Simulation summary

r²SCAN predicts that Ta3NbPt [P21/m] has an absorption cross section per unit volume of a small sphere in water from 400 to 700 nm of 13 μm²/μm³ and an absorption cross section per unit volume of a small sphere in water from 700 to 1350 nm of 3.7 μm²/μm³.
HSE predicts that C20H18N4 [P-1] has a computed lowest direct bandgap of 2.88 eV and a bandgap calculated with spin–orbit coupling (SOC) of 2.80 eV.
r2SCAN+rVV10 shifted to the HSE06 gap predicts that bromine nitrate [#19] has a refractive index along the a axis at 589 nm of 1.76, a refractive index along the b axis at 589 nm of 1.65 and a real part of the refractive index for E ∥ c at 589 nm of 2.37.
r2SCAN with spin–orbit coupling gives C9H11AlN2 [#12] a valence-band spin splitting Δ_v of 0.00 meV, a VB spin-splitting coefficient α of 0.00 eV Å, a conduction band spin-splitting energy of 0.00 meV and a CB spin-splitting coefficient α of 0.00 eV Å.
r²SCAN predicts that ZnZr4Mg [#123] has a bare conduction-electron plasma energy E_p of 3.36 eV, a lowest principal unscreened plasma frequency of 2.72 eV, a lowest-energy plasmon of 15.10 eV, a plasmonic quality factor −ε_1/ε_2 at 633 nm of 0.12, a total solar absorptance of an opaque surface of 41 % and a visible light transmittance of a 10 nm film of 20 %.
r²SCAN predicts that the 197Au nuclear gamma resonance (NGR) spectrum of AuCo5S8 [#216] has a QS(Au) of 0.00 mm/s.
r2SCAN+rVV10 predicts that C18H20N6O10 [C2] has a formation energy from the elements of -0.28 eV per atom.
r2SCAN shifted to the HSE06 gap predicts that PtGeAs [#61] has a computed absorption edge offset above E_g of 0.50 eV, an E_onset (direct absorption, α = 10/μm) of 1.08 eV, a linear absorption coefficient (direct transitions, 589 nm) of 51 per μm and an ideal solar cell efficiency for a 0.5 μm thick absorber with direct absorption only of 6.6 %.
r²SCAN gives Ga2WZr6 [#189] a bare conduction-electron plasma energy E_p of 2.86 eV, a lowest principal unscreened plasma frequency of 2.33 eV, a lowest-energy plasmon of 16.56 eV, a total solar absorptance of an opaque surface of 40 %, a visible light transmittance of a 10 nm film of 24 % and a width of the photon-energy range with hyperbolic dispersion of 0.00 eV.
r²SCAN gives YScZn2Sn2 [P63/mmc] a main component V_zz of the EFG tensor at Zn of 1.74 ×10²¹ V/m², a η of the EFG at Zn of 0.00, an unsigned quadrupole coupling constant (QCC) of Zn of 5.14 MHz, a Zn NQR frequency ν_NQR (highest line) of 1.54 MHz, a main component V_zz of the EFG tensor at Sn of -1.70 ×10²¹ V/m² and a η of the EFG at Sn of 0.00.
r²SCAN gives silver hexafluoroantimonate [#148] a conduction-band effective mass of 0.64 m_0.
r2SCAN shifted to the HSE06 gap gives lead bismuth oxyiodide [#107] an ordinary-ray index of refraction at a wavelength of 589 nm of 2.71 and a real part of the refractive index for E ∥ c at 589 nm of 2.55.
r2SCAN+rVV10 predicts that CuPt-ordered In2SbAs has an In 5s projected DOS at the Fermi level (states/eV per In atom) of 0.00, an In 5p projected DOS at the Fermi level (states/eV per In atom) of 0.003, a Sb 5s projected DOS at the Fermi level (states/eV per Sb atom) of 0.00, a Sb 5p projected DOS at the Fermi level (states/eV per Sb atom) of 0.029, an As 4s projected DOS at the Fermi level (states/eV per As atom) of 0.00 and an As 4p projected DOS at the Fermi level (states/eV per As atom) of 0.007.
r²SCAN predicts that MnAgAu2 [P4/mmm] has an incompressibility of 120 GPa.
r²SCAN gives Ga3PdZr2 [#8] a free-carrier plasma frequency of 3.39 eV, a root mean square (RMS) electron velocity on the Fermi surface of 4.30 ×10⁵ m/s, a product of resistivity and mean free path of 18.9 ×10⁻¹⁶ Ω m², a plasma frequency along the direction where it is lowest of 3.07 eV, a largest intraband plasma frequency of 3.93 eV and a ρλ along the most favorable axis of 14.5 ×10⁻¹⁶ Ω m².
r2SCAN+rVV10 gives C13H17ClN4O4 [P21] a formation energy from the elements of -0.28 eV per atom.
r²SCAN predicts that Cu2Pd3Mn2 [#12] has a logarithmic derivative of the magnetic moment with respect to volume of 0.38 and a bulk modulus B of 148 GPa.
r²SCAN predicts that Al2Hf3N [#213] has a computed energy gap of 0.00 eV.
r²SCAN gives Pd2PtZn3 [P4/mmm] a formation energy from the elements of -0.61 eV per atom.
r2SCAN+rVV10 predicts that KScPuCl6 [P-31c] has a site-resolved magnetic moment (Sc) of 0.20 μ_B and a site-resolved magnetic moment (Pu) of 5.25 μ_B.
r2SCAN+rVV10 predicts that RbCsSiSe2S [#12] has a mean energy of the filled selenium 4p states measured from the valence band edge of -1.14 eV, a S 3p PDOS per atom integrated over occupied states of 4.7 and a mean energy of the filled sulfur 3p states measured from the valence band edge of -2.87 eV.
r²SCAN predicts that Rh4RuV [#65] has an average Bader volume of V of 8.9 Å3, an average Bader volume of Ru of 14.2 Å3 and an average Bader volume of Rh of 14.5 Å3.
r2SCAN+U gives Mn2NiTl3Cl9 [#164] a net magnetic moment μ of 0.00 μB/atom.
r²SCAN predicts that InCdY [#186] has a resistivity–mean free path product along the worst axis of 116 ×10⁻¹⁶ Ω m².
r2SCAN+rVV10 gives NbTeBr3 [#13] a formation energy from the elements of -0.90 eV per atom.
r²SCAN gives Al2AgY3 [#123] a real part of the relative permittivity at 633 nm of 1.2 and an imaginary dielectric function ε_2(633 nm) of 25.
HSE gives Rb2MgZnCl6 [R-3m] a computed lowest direct bandgap of 5.07 eV and a bandgap calculated with spin–orbit coupling (SOC) of 5.07 eV.
r²SCAN predicts that LaCu3S3 [R-3] has a mean Bader charge on lanthanum atoms of 1.77 e, a mean Bader charge on copper atoms of 0.49 e and a mean Bader charge on sulfur atoms of -1.08 e.
r²SCAN predicts that Al4CoLa2Ge2 [#139] has a main component V_zz of the EFG tensor at La of 5.52 ×10²¹ V/m², a η of the EFG at La of 0.00, an unsigned quadrupole coupling constant (QCC) of La of 27.5 MHz, a La NQR frequency ν_NQR (highest line) of 5.89 MHz, a main component V_zz of the EFG tensor at Co of 0.94 ×10²¹ V/m² and a η of the EFG at Co of 0.00.
r²SCAN gives Zn3AuY [#11] a width of the photon-energy range with hyperbolic dispersion of 0.00 eV and an avg. Im ε_inter for λ from 800 to 2500 nm of 48.
r²SCAN gives Y6Ru5Pt [Immm] an imaginary part of the interband dielectric function at 0.5 eV of 57, an imaginary part of the interband dielectric function at 0.75 eV of 20, an imaginary part of the interband dielectric function at 1 eV of 14, an imaginary part of the interband dielectric function at 1.25 eV of 14, an imaginary part of the interband dielectric function at 1.5 eV of 15 and an imaginary part of the interband dielectric function at 2 eV of 11.
r2SCAN+rVV10 shifted to the HSE06 gap predicts that CdTlRbBr4 [#11] has a refractive index along the b axis at 589 nm of 1.89, a refractive index at 589 nm normal to the bc plane of 1.92 and a real part of the refractive index for E ∥ c at 589 nm of 1.95.